Computed values

crystal	space group	theory	remark	result
Ni10SiGe	P-1	WC	doubtful: it includes the strain energy of another functional's geometry	heat of formation -0.2 eV/atom
monoclinic Zr₂Pt₂S₂Te₅Se	Cm	LDA	doubtful: it includes the strain energy of another functional's geometry	ZrPtSSe₃–ZrPtSTe₃ mixing energy (Pm endmembers as reference) 13.98 meV atom⁻¹
rhombohedral SnHgS₂	R3m	r²SCAN	-	effective mass of electrons 0.18 m_0
monoclinic MgGeN₂	Cm	GGA-PBEsol	-	θD^el 616.0 K